Simulation summary

ScHf3N4 (Pm-3m, #221), C as a dilute alloying solute by r2SCAN => N-site substitutional solution enthalpy of C -2.27 eV, solution energy of C on the N site at saturation -0.15 eV, relaxation volume of C on the N site 2.2 Å^3